At the r2SCAN+rVV10 on r2SCAN geometries level, cleavage through a sheet of Sb on Si sites in the (111) plane of Si (silicon) [Fd3̄m, No. 227] (Sb coverage 1.95 atoms nm⁻² or 1 per 4 primitive 1×1 cells, no net cell charge, cleavage through a 2.36 Å interlayer gap) (remark: not checked against measurements) shows a change in rigid work of separation per Sb atom relative to the pure crystal of -1.60 eV, an ideal cleavage strength (rigid separation, estimated at the opening where the r2SCAN stress peaks) of 19.6 GPa and a relative change in peak traction compared with the pure crystal, estimated at the r2SCAN peak opening of -13.8 %.